First-principles data

Formula  Space group  Theory  Resistivity times mean free path along worst axis [×10⁻¹⁶ Ω m²]
Ti2Zn2C  R-3m  r2SCAN  28.6